{"formula": "cesium tetrabromoaluminate", "sg": "Pnma, #62", "case": "neutral bromine self-interstitial, 24-atom cell, chemical potentials of the pure elements", "xc": "r2SCAN+D3(BJ)", "remark": "doubtful: it includes the strain energy of another functional's geometry", "formation enthalpy [eV]": 0.37}
{"formula": "MoWS4", "sg": "Pmma, #51", "case": "neutral tungsten vacancy, 24-atom cell, chemical potentials of the pure elements", "xc": "r2SCAN+D3(BJ)", "formation enthalpy [eV]": 6.83}